At the rev-vdW-DF2 level, the band of the bend of OH bonded to Si (mixed with the Si-O stretch of OH bonded to Si; motion of the slab's own bonds; the higher in wavenumber of 2 such; 4 modes per cell) on Q³ α-cristobalite SiO₂(101) surface (4.9 SiOH nm⁻²) (1.6 nm² per periodic cell) (remark: such values missed their lab check in r2SCAN+rVV10) shows an intensity-weighted centroid of the harmonic frequencies of 978 cm-1. At the PBEsol + Kubo-Greenwood level, a random distribution of In on the Si sublattice of nickel monosilicide (space group Pnma, orthorhombic) (mean over directions with stationary atoms, defect-to-lattice-site ratio 12.0:100, or 24% of the silicon positions) (remark: a cell changed shape, which a film might not allow) shows a residual resistivity ρ_0 of 53.7 μΩ·cm and a residual electrical resistivity normalized by defect concentration of 4.5 μΩ cm per % of sites. According to PBEsol on r²SCAN+rVV10 geometries, rutile TiO₂ with 2 Ti replaced by Sc and 1 oxygen vacancy in a supercell of 24 formula units (space group P1, lowest-energy configuration sampled, fully relaxed at zero pressure, a ≤ b in the parent rutile frame) (remark: this method missed its lab check) has an optical dielectric constant along the a axis of 6.70, a relative permittivity at optical frequencies for E ∥ b of 6.70 and a cc component of the high-frequency dielectric tensor ε_∞ of 7.93. According to LAK on r²SCAN geometries, an H atom (neighbours Ga at 1.63 Å (which has 2 O), In at 2.14 Å (5 O), In at 2.43 Å (5 O); nearest O at 2.57 and 2.63 Å) at an O vacancy holding one H (charge 0; as H on metal; the missing O was bonded to 3 In and 1 Ga; nearest metals Ga at 1.7 Å, In at 2.2 Å, In at 2.7 Å, In at 2.8 Å and Ga at 3.5 Å) in amorphous In-Ga mixed oxide with a molar In-to-Ga ratio of 1:1 (remark: a learned potential made the glass; this form is never the stable one in HSE06) has a spin-up minus spin-down s-electron count in the atomic PAW sphere of 0.031 electrons. At the ωB97M-V//ωB97X-D3(BJ) level, gaseous Fe(OAc)3 (name: tris(acetato)iron) shows a ground state multiplicity M of 6. According to LDA + Kubo-Greenwood on PBEsol geometries, a random distribution of Cu on the Ta sublattice of tantalum (space group Im3̄m, cubic) (12.0 defects per 100 lattice sites, static lattice, directionally averaged) has a residual resistivity ρ_0 of 51.7 μΩ·cm and a residual electrical resistivity normalized by defect concentration of 4.3 μΩ cm per % of sites. According to LAK on r²SCAN geometries, an O atom (bonded to 3 In; to 4 In without the defect; 1.81 Å from the defect) at an O vacancy (charge +2; the missing O was bonded to 2 In and 1 Ga; nearest metals In at 1.4 Å, In at 2.5 Å, Zn at 2.9 Å, Ga at 3.0 Å and Zn at 3.3 Å) in amorphous In-Ga-Zn oxide (In:Ga:Zn = 5:1:3) (remark: such values missed their lab check; a learned potential made the glass; includes a lasting rearrangement of the glass) has a C_Q(¹⁷O) of 5.05 MHz. According to TASK on r²SCAN geometries, Ge:Mg (Fd-3m, 3.12 at.% substitutional, N_Mg = 1.4×10²¹ cm⁻³) (periodic neutral impurities, r2SCAN lattice of the undoped host, spin-orbit coupling neglected, conduction band minimum taken at the L point) (remark: not checked against measurements) has a free-hole-to-acceptor ratio p/N_A of 2. At the r²SCAN level, As substituting for Al in ordered In₀.₅Al₀.₅P (space group P4̄m2, tetragonal) shows a N_unpaired (q = +2) of 0.0, a N_unpaired (q = +1) of 1, a N_unpaired (q = 0) of 0.0, a N_unpaired (q = -1) of 1, an As local moment for q = +1 (PAW sphere) of 0.08 μB and an As local moment for q = -1 (PAW sphere) of 0.16 μB. At the DD-PBE0 on HSE06 geometries level, the complex formed by a substitutional Au impurity and a substitutional In impurity in silicon (charge +1, spin 1/2, about Cs symmetry, nucleus: Si with 4 Si at 2.35 to 2.36 Å, 3.73 Å from the atom with the most spin, mean of 2 alike) shows a site spin magnetisation (Voronoi-cell integration) of 0.026 electrons. At the optB88-vdW//rev-vdW-DF2 level, the bond-breaking step that turns adsorbed CH₃CH(CH₃)NCCH₃ into adsorbed CH₃CH(CH₂)NCCH₃ plus hydrogen adatom on Co/Si-terminated CoSi₂(110) (remark: not checked against measurements) shows a reaction energy with each species adsorbed separately of 0.34 eV. At the optB86b-vdW on r²SCAN geometries level, Ni migration by the vacancy mechanism in Ni2Al3 (space group P-3m1) (self-diffusion, rich limits set by the pure elements or spontaneous vacancies, ignoring other compounds) (remark: the same calculation in r2SCAN missed its lab check; the whole cell distorts, so it may depend on the cell's size; diffusion in real samples may be far faster) shows an activation energy of diffusion with equilibrium vacancies, Ni-rich of 4.32 eV and an activation energy of diffusion with equilibrium vacancies, Al-rich of 2.77 eV. According to HSE06, the complex formed by N substituting for As and Sn substituting for Ga in gallium arsenide (charge 0, spin 1/2, about C3v symmetry, nucleus: As with 4 Ga at 2.46 Å, 8.27 Å from the atom with the most spin, mean of 3 alike) (remark: the isotropic part lacks core polarization; in a test radical the isotropic part was over 25% off the all-electron value) has an isotropic part of the ⁷⁵As hyperfine interaction of 55.5 MHz and an axial hyperfine interaction parameter b for ⁷⁵As (where A∥ = a + 2b) of 4.93 MHz. According to r²SCAN molecular dynamics, the recoil ejection of Cl from the surface of non-crystalline HfO₂ bearing 6.7 OH nm⁻², then with Cl in place of OH at 1.7 nm⁻² (6.859 eV Cl recoil perpendicular to and away from the surface, site 2.32 Å below the outermost atom, 2 Cl–Hf surface bonds, cell area 1.19 nm², 0 K, one run) (remark: a learned potential made the glass) has a site-projected magnetic moment of the Cl (atomic spheres) at 71.74 fs of 0.00 μB. At the r²SCAN level, Si-substituted Al site at the metastable Al-terminal θ-CuAl₂(001)–N-terminal WC-type TaN(0001) coincidence-lattice interface (lowest-energy site, one solute atom per 1.08 nm², 3:15 surface unit cell match, twist angle 15°, TaN strain 0.1% and -3.7%) (remark: an idealized interface, with no sites tried inside the TaN; the clean interface may be only metastable; a lower structure may exist) shows a nearest Cu neighbor distance of the Si solute of 2.36 angstrom, a nearest Al neighbor distance of the Si solute of 2.40 angstrom, an atoms-in-molecules (AIM) charge of the Si solute atom of -0.98 e and a V_Voronoi of the Si solute of 13.4 Å³. According to HSE06, Cr substituting for Bi in rhombohedral bismuth(III) selenide (space group R3̄m, rhombohedral) (chemical potentials referenced to the elemental phases) (remark: a hybrid suits this metal reservoir poorly; not checked against measurements) has a defect formation enthalpy with the Fermi energy at midgap of -0.81 eV, a q minimizing the formation energy E_f(q) at E_F = E_g/2 above the VBM of 0.00 e and a defect formation energy ΔH_D,q (q = 0, E_F = E_V) of -0.81 eV. At the HSE06 level, the complex formed by La substituting for Al and Y substituting for Al in α-aluminum oxide (charge +2, spin 1, about C1 symmetry, nucleus: O with 4 Al at 1.86 to 1.99 Å, 2.55 Å from the atom with the most spin) shows a principal component of A(¹⁷O) with the smallest absolute value of 0.59 MHz, an intermediate-magnitude principal value of the ¹⁷O hyperfine tensor of 0.71 MHz, a ¹⁷O principal hyperfine coupling constant (largest in magnitude) of -8.79 MHz and a core-polarisation term of the isotropic ¹⁷O HFCC of 2.51 MHz. At the HSE06 on r²SCAN geometries level, an O atom (neighbours In at 2.05 Å (which has 5 O), In at 2.09 Å (6 O), In at 2.10 Å (4 O); 2.18 Å from the defect) at an O vacancy (charge +2; the missing O was bonded to 4 In; nearest metals In at 2.2 Å, In at 2.4 Å, In at 2.7 Å, In at 2.8 Å and In at 3.5 Å) in amorphous In-Ga-Zn oxide (In:Ga:Zn = 10:1:1) (remark: such values missed their lab check; a learned potential made the glass) shows a C_Q(¹⁷O) of 6.62 MHz and an EFG asymmetry parameter η of 0.39. According to r²SCAN-D4/SMD//B3LYP-D4, the wet-etch reaction in which aqueous F⁻ breaks the Si-Si bond of silicon modeled as a SiH₂(SiH₃)-SiH₃ cluster (associative pathway, 2 additional explicit waters, etchant concentration 1 mol/L) (remark: this method missed its lab check; rough, as its top isn't a saddle) has a Gibbs energy of activation at 25 °C taken as the largest increase from the reactants or any preceding minimum of 90.2 kJ/mol and a base-10 logarithm of the per-bond Eyring rate in s⁻¹ at 25 °C and an etchant concentration of 1 mol L⁻¹ of -3.0. According to r²SCAN ΔSCF on r²SCAN+rVV10 geometries, an O atom (bonded to Ru, and to Zn of the surface) of intact adsorbed RuO4 on wurtzite ZnO(101̄0) bearing 11.9 F per nm² after fluorination (at a coverage of 0.75/nm²) (remark: not checked against measurements; the surface is metastable, as it has a lower form) has an initial-state contribution to the oxygen 1s chemical shift from oxygen bonded to ruthenium in RuO₄ vapour of 1.05 eV. At the PBE0-D3(BJ) on r²SCAN+rVV10 geometries level, the reaction Ge-Se + H2 → Ge-H + H-Se of one molecule with one Ge-Se bond in GeSe in non-crystalline form (one site picked for a low-lying product, d(Ge–Se) = 2.4 Å, ∠Ge–Se–Ge = 94°, attacked Ge bound to 4 Se, leaving Se to 2 Ge) (remark: a learned potential made the glass) shows a calculated HOMO–LUMO gap at Γ of the initial molecule-free cell of 1.97 eV, a calculated E_g (supercell, Γ, pre-reaction complex) of 1.97 eV, a calculated E_g (Γ point, TS) of 1.91 eV and a calculated cell bandgap at the Γ point after the reaction of 1.94 eV. According to DD-r²SCAN, Ni substituting for Zr in monoclinic zirconium dioxide (space group P2₁/c, monoclinic) (spin magnetic moments of 1 and 2 μB in charge states +1 and 0, respectively) (remark: the same atoms are lower as another defect) has a mass-weighted structural difference ΔQ = (Σ m_i ΔR_i²)^½ between charge states +1 and 0 of 2.02 amu^½ Å and a largest atom displacement on changing charge state, +1/0 of 0.27 angstrom. According to HISS, an N dangling bond (backed by two Si) with Se in place of the N near the interface of Si3N4 on the polar faces of Al0.25Ga0.75N (1.8 Å into the amorphous Si3N4 from interface 2, the N face, (000-1), of Al0.25Ga0.75N against Si3N4) (remark: one site in one model; shallow levels aren't counted) has a stable charge state at the VBM of Al₀.₂₅Ga₀.₇₅N of 2 e and a most stable defect charge when the Fermi energy is at the bottom of the Al₀.₂₅Ga₀.₇₅N conduction band of 0.00 e. According to r²SCAN ΔSCF on r²SCAN+rVV10 geometries, a Ti atom (in C6H15O3Ti; bonded to 3 O, and to 2 O of the surface) of the adsorbed product of the step O-Ti(OiPr)3* + H2O → O-Ti(OH)(OiPr)2* + iPrOH (earlier: Ti(OiPr)4 binds at O-H and loses OiPr as iPrOH) on amorphous InGaZnO4 with 6.9 OH per nm² (coverage 0.86 per nm²) (remark: its lab check passed, but had no case like this; one small patch, and a learned potential made the glass; the surface is metastable, as it has a lower form; its calibration, in a metal, may not carry over; the product may have lower forms; less sure for a transition metal in a compound) has a binding energy E_b of the titanium 2p3/2 level with respect to the vacuum level of the surface without adsorbates (calibrated to one measured line) of 462.23 eV.